rev-vdW-DF2 predicts that the atomic H adsorbate on the CoSi (100) facet terminated by both Co and Si (H coverage 1.3 atoms/nm², lowest-energy site) has a height of H above the clean surface's top atoms of 1.21 Å, a distance from H to the nearest Co of 1.64 Å, a distance from H to the nearest Si of 1.72 Å and a Bader charge of H of -0.44 e. rev-vdW-DF2 gives the Al-terminated Al3Ta(110) surface with one Al atom at 4.0 Å depth replaced by H (H sits at the side of the vacancy, whose formation is included) a height of H above the clean surface's top atoms of -3.23 Å, a displacement of H from the lattice site of 1.05 Å, a distance from H to the nearest Ta of 2.01 Å, a distance from H to the nearest Al of 2.29 Å, a Bader charge of H of -0.50 e and a largest displacement of a host atom of 0.12 Å. rev-vdW-DF2 predicts that subsurface interstitial H under the W(110) surface (1.8 H atoms/nm², most stable site up to 2.15 Å deep) has a height of H above the clean surface's top atoms of -0.96 Å, a distance from H to the nearest W of 1.81 Å and a Bader charge of H of -0.47 e. rev-vdW-DF2 predicts that the transition state for diffusion of H into the Si-terminated tetragonal WSi2(112) surface (1.2 H atoms/nm², between its most stable site up to 2.15 Å deep and that 2.15 to 4.3 Å deep) has a height of H above the clean surface's top atoms of -3.27 Å, a distance from H to the nearest Si of 1.74 Å, a distance from H to the nearest W of 1.75 Å and a Bader charge of H of -0.57 e. rev-vdW-DF2 gives the transition state for diffusion of H into the Si-terminated IrSi(011) surface (axes b < a < c, 1.3 H atoms/nm², between its most stable site up to 2.15 Å deep and that 2.15 to 4.3 Å deep) (remark: a whole plane shifted sideways, so it may depend on the slab's size) a height of H above the clean surface's top atoms of -3.75 Å, a distance from H to the nearest Ir of 1.72 Å, a distance from H to the nearest Si of 1.79 Å and a Bader charge of H of -0.25 e. rev-vdW-DF2 predicts that interstitial H in the subsurface of Al/Ni-terminated NiAl(110) (1.4 H atoms/nm², lowest-energy site 2.15–4.3 Å below the surface) has a height of H above the clean surface's top atoms of -3.15 Å, a distance from H to the nearest Ni of 1.58 Å and a Bader charge of H of -0.59 e. rev-vdW-DF2 predicts that substitutional H at the Cu site 1.0 Å below the Al-terminated θ-CuAl2(001) surface (H sits at the side of the vacancy, whose formation is included) has a height of H above the clean surface's top atoms of 0.76 Å, a displacement of H from the lattice site of 2.02 Å, a distance from H to the nearest Al of 1.79 Å, a Bader charge of H of -0.81 e and a largest displacement of a host atom of 0.36 Å. rev-vdW-DF2 predicts that an interstitial H atom just below the stepped (321) surface of molybdenum (1.8 H atoms/nm², lowest-energy site within 2.15 Å below the surface) has a height of H above the clean surface's top atoms of -2.49 Å, a distance from H to the nearest Mo of 1.83 Å and a Bader charge of H of -0.46 e.